Computed values

SnF4(001), ligand transfer F* + GeCl4 → Cl* + GeFCl3, which hands Cl to a top Sn atom (originally bonded to 6 F), 1.65 nm² surface cell by r2SCAN+rVV10 -> Cl-Sn separation at the saddle point (bond formed in the reaction) 2.47 Å, Ge-F separation at the saddle point (bond formed in the reaction) 2.03 Å, r(Ge-Cl) at the TS, bond broken 2.44 Å, r(F-Sn) at the TS, bond broken 2.08 Å, lower bound on the magnitude of the transition-state imaginary frequency 72 cm-1